- tetragonal MoV2O6(001) surface (#136), 4.1 Å thin film: DFT-PBEsol electron work function 4.2 eV
- rhombohedral ZnCuNiY(11-20) surface (#160), 8.3 Å thin film: DFT (LDA) electron work function 4.3 eV
- Hf5MoN6 (P-62m), (10-10) surface, 13.8 Å film: rev-vdW-DF2 electron work function 3.9 eV
- tetragonal RuCr3(110) surface (#123), 8.0 Å thin film: TM (remark: doubtful) electron work function 4.8 eV